Computed values

Compound	Case	Method	Remark	Closest manganese–sulfur distance, charge state -3 [Å]	Δr(Mn) from the lattice site, q = -3 [Å]
stibnite Sb₂S₃	Mn replacing Sb (Mn_Sb), at the 4c position, 5 × S at ⟨d⟩ = 2.70 Å	r2SCAN+rVV10	this charge state isn't settled	2.45	0.18